Calculated properties

Ge2 Pd3 Pt3 Si1 (space group Amm2, #38) / DFT-PBEsol / lowest optical phonon frequency at Γ (imaginary shown as negative) 54.33 cm-1 / λe-ph 0.312 / electron MFP at 300 K 9.479 nm